compound	case	method	ground-state Bader charge of Hf [e]	Bader charge on core-ionised Hf, counting the hole's positive charge [e]
clean monoclinic HfO2(-111) surface	surface Hf atom (bonded to 6 O, and to O of the adsorbate; 1.3 Å below the adsorbate-free surface's top heavy atom) beside intact adsorbed MeOH, adsorbate coverage of 0.76 per nm²	r²SCAN on r²SCAN+rVV10 geometries	2.65	2.79